Computed values

formula & space group & case & theory & remark & result & experiment \\
\hline
PtRh2Cu & Cmmm & - & MS-PBEl & doubtful: it includes the strain energy of another functional's geometry & formation energy 0.0 eV per atom & - \\
TaNi$_2$B$_2$ & I4/mmm, No. 139 & - & rMS-RPBEl & - & volume 10 Å³ per atom & - \\
V$_4$ZrS$_5$Se$_5$ & P3m1, No. 156 & - & MS-PBEl & - & density of states within about 0.4 eV of the Fermi level 0.478 states/eV per atom; spin polarisation near the Fermi level 77.51 %; largest spin moment on one atom 1.326 μB & - \\
Pb$_6$S$_3$SeTe$_2$ & C2/m, No. 12 & - & r2SCAN & - & calculated smallest direct gap 0.809 eV & - \\
TiRuAl & Cmcm, No. 63 & - & MACE-MPA-0 (machine-learned potential) & - & volume 15 Å³ per atom & - \\
AlB2-type HfB2 & P6/mmm & - & HSE06 & doubtful: it includes the strain energy of another functional's geometry & formation energy -1.1 eV per atom & formation enthalpy = -336.2 kJ/mol, or -1.161 eV/atom (hexagonal) \\
Ti2CoAl3 & P4/mmm & - & HISS & - & elastic constant C33 217.7 GPa; elastic constant C44 143.4 GPa; Poisson's ratio (Hill average) 0.194; longitudinal speed of sound in a polycrystal 7.960 km/s; transverse speed of sound in a polycrystal 4.904 km/s; elastic Debye temperature 664.3 K & - \\
Si$_3$C & C2/m, No. 12 & (001) in-plane biaxial strain of -1.5% & r2SCAN & without LO-TO splitting & highest zone-center phonon 704 cm⁻¹ & - \\
AgTaF$_6$ (silver hexafluorotantalate) & R$\bar{3}$m, No. 166 & - & PBEsol & - & electron effective mass 0.67 electron masses & - \\
Sc$_2$In$_3$AlN$_6$ & C2/m, No. 12 & - & mBEEF & - & calculated band gap 2.3 eV & - \\
B$_2$NP & P$\bar{4}$m2, No. 115 & (110) in-plane biaxial strain of +3% & HSE06 & - & calculated smallest direct gap 2.192 eV & - \\
Ga3In2P4Sb & Cm & on the lattice of Ga3In2As4Sb & SevenNet-0 (machine-learned potential) & - & lowest optical phonon at the zone centre (negative if imaginary) 59.32 cm⁻¹ & - \\